Calculations on the SiH3⁺ + Ge(SiH3)3 + 2e⁻ fragmentation channel of gas-phase Ge(SiH3)4 under electron impact with CCSD(T)//ωB97X-D3(BJ) (remark: not checked against measurements) yield a thermochemical threshold energy at 0 K of 11.09 eV.